Calculated properties

## monoclinic La2AgP2O in C2/m, valence-band holes
HSE06 + spin-orbit coupling results
thermoelectric power (TEP) at 300 K with doping of 1e+18 per cubic centimetre: 474 μV/K
thermoelectric power (TEP) at 300 K with doping of 1e+19 per cubic centimetre: 277 μV/K
thermoelectric power (TEP) at 300 K with doping of 1e+20 per cubic centimetre: 102 μV/K
thermoelectric power (TEP) at 300 K with doping of 1e+21 per cubic centimetre: 24 μV/K

## Mg3CrN4 in Pmn21, holes
HSE06 + spin-orbit coupling results
thermoelectric power (TEP) at 300 K with doping of 1e+18 per cubic centimetre: 638 μV/K
thermoelectric power (TEP) at 300 K with doping of 1e+19 per cubic centimetre: 442 μV/K
thermoelectric power (TEP) at 300 K with doping of 1e+20 per cubic centimetre: 256 μV/K
thermoelectric power (TEP) at 300 K with doping of 1e+21 per cubic centimetre: 110 μV/K

## monoclinic C16H16CdO10S in C2, valence-band holes
r2SCAN + spin-orbit coupling results
remark: The holes are so heavy that they may hop rather than move in bands, which the calculation assumes
thermoelectric power (TEP) at 300 K with doping of 1e+18 per cubic centimetre: 722 μV/K
thermoelectric power (TEP) at 300 K with doping of 1e+19 per cubic centimetre: 524 μV/K
thermoelectric power (TEP) at 300 K with doping of 1e+20 per cubic centimetre: 324 μV/K
thermoelectric power (TEP) at 300 K with doping of 1e+21 per cubic centimetre: 110 μV/K

## Ba2ZrTaS6 in P21/c, holes
r2SCAN + spin-orbit coupling results
remark: The undoped crystal's own electrons and holes change the coefficient by 10 μV/K or more up to 10²¹ per cm³ at 300 K, up to 10²¹ at 600 K and up to 10²¹ at 900 K, and the second set's often at heavier doping and lower temperature too. Those values, of which some even have their sign reversed, hang on the overlap, and on giving electrons and holes the same relaxation time. r2SCAN can close a real gap. HSE06 gives these bands no gap
thermoelectric power (TEP) at 300 K with doping of 1e+18 per cubic centimetre: -10 μV/K
thermoelectric power (TEP) at 300 K with doping of 1e+19 per cubic centimetre: -10 μV/K
thermoelectric power (TEP) at 300 K with doping of 1e+20 per cubic centimetre: -11 μV/K
thermoelectric power (TEP) at 300 K with doping of 1e+21 per cubic centimetre: -13 μV/K

## trigonal CaBi2O6 in P-31m, conduction-band electrons
HSE06 + spin-orbit coupling results
thermoelectric power (TEP) at 300 K with doping of 1e+18 per cubic centimetre: -370 μV/K
thermoelectric power (TEP) at 300 K with doping of 1e+19 per cubic centimetre: -183 μV/K
thermoelectric power (TEP) at 300 K with doping of 1e+20 per cubic centimetre: -55 μV/K

## orthorhombic Ca2Bi2O7 in Imma, conduction-band electrons
r2SCAN + spin-orbit coupling results
remark: The undoped crystal's own electrons and holes change the coefficient by 10 μV/K or more up to 10¹⁸ per cm³ at 900 K, and the second set's often at heavier doping and lower temperature too. Those values hang on the gap, and on giving electrons and holes the same relaxation time. r2SCAN usually makes a gap too narrow. HSE06 gives these bands a gap of 1.93 eV
thermoelectric power (TEP) at 300 K with doping of 1e+18 per cubic centimetre: -339 μV/K
thermoelectric power (TEP) at 300 K with doping of 1e+19 per cubic centimetre: -156 μV/K
thermoelectric power (TEP) at 300 K with doping of 1e+20 per cubic centimetre: -44 μV/K

## AlSe in P63/mmc, electrons
r2SCAN + spin-orbit coupling results
thermoelectric power (TEP) at 300 K with doping of 1e+18 per cubic centimetre: -520 μV/K
thermoelectric power (TEP) at 300 K with doping of 1e+19 per cubic centimetre: -324 μV/K
thermoelectric power (TEP) at 300 K with doping of 1e+20 per cubic centimetre: -149 μV/K
thermoelectric power (TEP) at 300 K with doping of 1e+21 per cubic centimetre: -42 μV/K

## Ba2HfTe2S2 in I4/mmm, electrons
r2SCAN + spin-orbit coupling results
remark: The undoped crystal's own electrons and holes change the coefficient by 10 μV/K or more up to 10¹⁹ per cm³ at 600 K and up to 10¹⁹ at 900 K, and the second set's often at heavier doping and lower temperature too. Those values hang on the gap, and on giving electrons and holes the same relaxation time. r2SCAN usually makes a gap too narrow. HSE06 gives these bands a gap of 0.56 eV
thermoelectric power (TEP) at 300 K with doping of 1e+18 per cubic centimetre: -438 μV/K
thermoelectric power (TEP) at 300 K with doping of 1e+19 per cubic centimetre: -248 μV/K
thermoelectric power (TEP) at 300 K with doping of 1e+20 per cubic centimetre: -68 μV/K

## monoclinic HfTi2Ni2Pd2As4 in Pm, valence-band holes
r2SCAN + spin-orbit coupling results
remark: The undoped crystal's own electrons and holes change the coefficient by 10 μV/K or more up to 10²⁰ per cm³ at 300 K, up to 10²¹ at 600 K and up to 10²¹ at 900 K, and the second set's often at heavier doping and lower temperature too. Those values, of which some even have their sign reversed, hang on the overlap, and on giving electrons and holes the same relaxation time. r2SCAN can close a real gap. HSE06 gives these bands no gap
thermoelectric power (TEP) at 300 K with doping of 1e+18 per cubic centimetre: -6 μV/K
thermoelectric power (TEP) at 300 K with doping of 1e+19 per cubic centimetre: -4 μV/K
thermoelectric power (TEP) at 300 K with doping of 1e+20 per cubic centimetre: 13 μV/K
thermoelectric power (TEP) at 300 K with doping of 1e+21 per cubic centimetre: 50 μV/K

## PtGeO4 in C2/m, electrons
HSE06 + spin-orbit coupling results
thermoelectric power (TEP) at 300 K with doping of 1e+18 per cubic centimetre: -481 μV/K
thermoelectric power (TEP) at 300 K with doping of 1e+19 per cubic centimetre: -286 μV/K
thermoelectric power (TEP) at 300 K with doping of 1e+20 per cubic centimetre: -115 μV/K
thermoelectric power (TEP) at 300 K with doping of 1e+21 per cubic centimetre: -45 μV/K

## monoclinic Zn3(AsO4)2 (zinc arsenate) in P2_1/c, valence-band holes
r2SCAN + spin-orbit coupling results
thermoelectric power (TEP) at 300 K with doping of 1e+18 per cubic centimetre: 620 μV/K
thermoelectric power (TEP) at 300 K with doping of 1e+19 per cubic centimetre: 423 μV/K
thermoelectric power (TEP) at 300 K with doping of 1e+20 per cubic centimetre: 232 μV/K
thermoelectric power (TEP) at 300 K with doping of 1e+21 per cubic centimetre: 80 μV/K

## tetragonal Ba4YCuW2O12 in P4/mmm, valence-band holes
r2SCAN + spin-orbit coupling results
remark: The undoped crystal's own electrons and holes change the coefficient by 10 μV/K or more up to 10²⁰ per cm³ at 300 K, up to 10²¹ at 600 K and up to 10²¹ at 900 K, and the second set's often at heavier doping and lower temperature too. Those values, of which some even have their sign reversed, hang on the gap, and on giving electrons and holes the same relaxation time. r2SCAN usually makes a gap too narrow. HSE06 gives these bands a gap of 1.37 eV
thermoelectric power (TEP) at 300 K with doping of 1e+18 per cubic centimetre: -72 μV/K
thermoelectric power (TEP) at 300 K with doping of 1e+19 per cubic centimetre: 42 μV/K
thermoelectric power (TEP) at 300 K with doping of 1e+20 per cubic centimetre: 257 μV/K
thermoelectric power (TEP) at 300 K with doping of 1e+21 per cubic centimetre: 108 μV/K

## orthorhombic Mg2CdZn2Se5 in Imm2, valence-band holes
HSE06 + spin-orbit coupling results
thermoelectric power (TEP) at 300 K with doping of 1e+18 per cubic centimetre: 500 μV/K
thermoelectric power (TEP) at 300 K with doping of 1e+19 per cubic centimetre: 303 μV/K
thermoelectric power (TEP) at 300 K with doping of 1e+20 per cubic centimetre: 118 μV/K
thermoelectric power (TEP) at 300 K with doping of 1e+21 per cubic centimetre: 34 μV/K

## orthorhombic WMoS4 in Cmm2, conduction-band electrons
r2SCAN + spin-orbit coupling results
remark: The undoped crystal's own electrons and holes change the coefficient by 10 μV/K or more up to 10¹⁸ per cm³ at 900 K, and the second set's often at heavier doping and lower temperature too. Those values hang on the gap, and on giving electrons and holes the same relaxation time. r2SCAN usually makes a gap too narrow. HSE06 gives these bands a gap of 1.49 eV
thermoelectric power (TEP) at 300 K with doping of 1e+18 per cubic centimetre: -538 μV/K
thermoelectric power (TEP) at 300 K with doping of 1e+19 per cubic centimetre: -347 μV/K
thermoelectric power (TEP) at 300 K with doping of 1e+20 per cubic centimetre: -191 μV/K
thermoelectric power (TEP) at 300 K with doping of 1e+21 per cubic centimetre: -77 μV/K

## tetragonal Ba4CaF10 in I4/m, conduction-band electrons
HSE06 + spin-orbit coupling results
thermoelectric power (TEP) at 300 K with doping of 1e+18 per cubic centimetre: -411 μV/K
thermoelectric power (TEP) at 300 K with doping of 1e+19 per cubic centimetre: -219 μV/K
thermoelectric power (TEP) at 300 K with doping of 1e+20 per cubic centimetre: -72 μV/K
thermoelectric power (TEP) at 300 K with doping of 1e+21 per cubic centimetre: -26 μV/K

## silinaite (NaLiSi2O5·2H2O), valence-band holes
r2SCAN + spin-orbit coupling results
thermoelectric power (TEP) at 300 K with doping of 1e+18 per cubic centimetre: 717 μV/K
thermoelectric power (TEP) at 300 K with doping of 1e+19 per cubic centimetre: 519 μV/K
thermoelectric power (TEP) at 300 K with doping of 1e+20 per cubic centimetre: 326 μV/K
thermoelectric power (TEP) at 300 K with doping of 1e+21 per cubic centimetre: 157 μV/K